At the r2SCAN meta-GGA level, PbCdLi6 in R-3m shows a 4d-projected local density of states at the Fermi level per eV per cadmium atom of 0.003, a 6s-projected local density of states at the Fermi level per eV per lead atom of 0.059 and a 6p-projected local density of states at the Fermi level per eV per lead atom of 0.73.
At the r2SCAN meta-GGA level, La2C2F in C2/c shows a 5d-projected local density of states at the Fermi level per eV per lanthanum atom of 0.28, a 4f-projected local density of states at the Fermi level per eV per lanthanum atom of 0.072, a 2p-projected local density of states at the Fermi level per eV per carbon atom of 0.18 and a 2p-projected local density of states at the Fermi level per eV per fluorine atom of 0.014.
According to r2SCAN meta-GGA, Mo5W2 in C2/m has a 5d-projected local density of states at the Fermi level per eV per tungsten atom of 0.37 and a 4d-projected local density of states at the Fermi level per eV per molybdenum atom of 0.48.
At the r2SCAN meta-GGA level, MnCs3H6 in Fm-3m shows a 3d-projected local density of states at the Fermi level per eV per manganese atom of 0.63 and a 1s-projected local density of states at the Fermi level per eV per hydrogen atom of 0.18.
According to r2SCAN meta-GGA, Co4Fe3 in Cm has a 3d-projected local density of states at the Fermi level per eV per iron atom of 0.45 and a 3d-projected local density of states at the Fermi level per eV per cobalt atom of 0.62.
At the r2SCAN meta-GGA level, Mn8CrNb3 in Cm shows a 4d-projected local density of states at the Fermi level per eV per niobium atom of 0.71, a 3d-projected local density of states at the Fermi level per eV per chromium atom of 0.46 and a 3d-projected local density of states at the Fermi level per eV per manganese atom of 0.47.
According to r2SCAN meta-GGA, Rh9Sr2B6 in P6/mmm has a 4d-projected local density of states at the Fermi level per eV per strontium atom of 0.061, a 4d-projected local density of states at the Fermi level per eV per rhodium atom of 0.29 and a 2p-projected local density of states at the Fermi level per eV per boron atom of 0.13.
At the r2SCAN meta-GGA level, Au2AgSr4 in Cm shows a 4d-projected local density of states at the Fermi level per eV per strontium atom of 0.70, a 4d-projected local density of states at the Fermi level per eV per silver atom of 0.023 and a 5d-projected local density of states at the Fermi level per eV per gold atom of 0.036.
According to r2SCAN meta-GGA, Ag2MgBa in R3m has a 5d-projected local density of states at the Fermi level per eV per barium atom of 0.93 and a 4d-projected local density of states at the Fermi level per eV per silver atom of 0.032.
According to r2SCAN meta-GGA, FeNp in Fd-3m has a 6d-projected local density of states at the Fermi level per eV per neptunium atom of 0.097, a 5f-projected local density of states at the Fermi level per eV per neptunium atom of 1.04 and a 3d-projected local density of states at the Fermi level per eV per iron atom of 0.34.
According to r2SCAN meta-GGA, Sn4Pd15Nb in P4/mmm has a 4d-projected local density of states at the Fermi level per eV per niobium atom of 0.37, a 4d-projected local density of states at the Fermi level per eV per palladium atom of 0.10, a 5s-projected local density of states at the Fermi level per eV per tin atom of 0.006 and a 5p-projected local density of states at the Fermi level per eV per tin atom of 0.23.
According to r2SCAN meta-GGA, BaCaLa2Pt in P4/mmm has a 5d-projected local density of states at the Fermi level per eV per barium atom of 1.05, a 3d-projected local density of states at the Fermi level per eV per calcium atom of 0.34, a 5d-projected local density of states at the Fermi level per eV per lanthanum atom of 1.15, a 4f-projected local density of states at the Fermi level per eV per lanthanum atom of 0.098 and a 5d-projected local density of states at the Fermi level per eV per platinum atom of 0.12.